First-principles data

formula; symmetry; theory; result
PbBrF; P4/nmm; r²SCAN; "shear modulus μ 17 GPa; tensile modulus 45 GPa"
CaZn2N2; P-3m1, No. 164; r²SCAN; "density ρ 5.39 g cm⁻³; energy relative to competing phases -96 meV per atom; energy of cohesion 3.47 eV atom⁻¹"
K3Fe2Cl9; P-3m1, No. 164; r2SCAN+U+rVV10; "density ρ 2.66 g cm⁻³; energy relative to competing phases -3 meV per atom"
potassium hexafluororhenate(IV) (K2ReF6); Fm-3m, No. 225; r²SCAN; magnetic moment 0.00 μB per atom
Sr2BiCoO6; P-1, No. 2; r²SCAN; heat of formation -1.94 eV atom⁻¹
TlFeF6; R-3, No. 148; HSE06; "theoretical minimum vertical gap between the valence and conduction bands 4.42 eV; density ρ 5.04 g cm⁻³"
CoMnO3(OH); Pm, No. 6; r²SCAN; maximum local magnetic moment 2.40 μB
Ca2Cr2Si2C; I4/mmm, No. 139; r²SCAN; magnetic moment 0.58 μB per atom